a-SiO₂/a-HfO₂ (oxide layer: 75% Cs + 25% Mo) / r2SCAN (remark: a learned potential made the glass) / thickness added by the inserted layer: 4.10 Å / excess energy per cation over the crystalline oxide: -1.72 eV
a-SiO₂/a-HfO₂ (oxide layer: 75% Yb + 25% B) / r2SCAN (remark: a learned potential made the glass) / thickness added by the inserted layer: 2.38 Å / excess energy per cation over the crystalline oxide: 0.098 eV
a-SiO₂/a-HfO₂ (oxide layer: 75% Cs + 25% Ba) / r2SCAN (remark: a learned potential made the glass) / thickness added by the inserted layer: 3.76 Å / excess energy per cation over the crystalline oxide: -1.49 eV